Computed values

Within r2SCAN meta-GGA, Mg3Al2Si3O12 garnet (temp. 300 K) is found to have a 100 × τ_4ph⁻¹/τ_total⁻¹ for heat-carrying modes of 12 and a percentage contribution of tunneling to thermal conductivity of 49. Within r2SCAN meta-GGA, Gd2Zn(SO4)2(TeO3)2 (#2) (temp. 300 K) is found to have a 100 × τ_4ph⁻¹/τ_total⁻¹ for heat-carrying modes of 7 and a percentage contribution of tunneling to thermal conductivity of 13.